DFT results

At the DFT (PBEsol) level, NbVFe in No. 74 (remark: without LO-TO splitting) shows a top zone-centre optical mode of 384 cm⁻¹.

At the DFT (PBEsol) level, HgZn3O4 in P-4m2 (remark: without LO-TO splitting) shows a top zone-centre optical mode of 512 cm⁻¹.

According to DFT (PBEsol), Pb3CdS2Se2 in No. 160 (-4.5% [11-20] uniaxial strain) (remark: without LO-TO splitting) has a top zone-centre optical mode of 237 cm⁻¹.

At the r2SCAN meta-GGA level, NbCr2C2 in No. 166 (-0.75% [1-100] uniaxial strain) (remark: without LO-TO splitting) shows a top zone-centre optical mode of 613 cm⁻¹.

At the DFT (PBEsol) level, GeHfO3 in No. 11 (remark: without LO-TO splitting) shows a top zone-centre optical mode of 670 cm⁻¹.

According to DFT (PBEsol), SrTiF5 in No. 15 (under 3 GPa) (remark: without LO-TO splitting) has a top zone-centre optical mode of 584 cm⁻¹.

At the SevenNet-0 (machine-learned potential) level, MgYScNi2 in No. 119 (in the MgYScPt2 lattice) (remark: without LO-TO splitting) shows a top zone-centre optical mode of 263 cm⁻¹.

At the r2SCAN meta-GGA level, Tl3H2F in Immm (at 1.5 GPa) (remark: without LO-TO splitting) shows a top zone-centre optical mode of 500 cm⁻¹.

According to HSE06+D3, CuAu-ordered CuAlSe2 (+0.8% [110] uniaxial strain) (remark: without LO-TO splitting) has a top zone-centre optical mode of 383 cm⁻¹.

At the HSE06 hybrid DFT level, TaRh2 in Cmmm (remark: without LO-TO splitting) shows a top zone-centre optical mode of 246 cm⁻¹.

At the r2SCAN meta-GGA level, inverse perovskite Sc3InN (-1% [111] uniaxial strain) (remark: without LO-TO splitting) shows a top zone-centre optical mode of 482 cm⁻¹.

At the PET-OMat-S (machine-learned potential) level, CaAgLaGa in No. 216 (remark: without LO-TO splitting) shows a top zone-centre optical mode of 164 cm⁻¹.